Computed values

ScPb2VO6 (space group Amm2)
functional: LAK
remark: doubtful: it includes the strain energy of another functional's geometry
ΔE_f: -2.49 eV atom⁻¹

MoCrC2Te2 (space group P2/m)
functional: PET-OMat-S (machine-learned potential)
isotropic shear modulus μ (Hill approximation): 57.73 GPa
modulus of elasticity (Hill average): 150.3 GPa
polycrystalline Poisson's ratio ν (Hill average): 0.302
longitudinal wave velocity of the polycrystalline aggregate: 5.358 km/s
aggregate shear-wave velocity V_S: 2.855 km/s
elastic Debye temperature θ_D: 371.6 K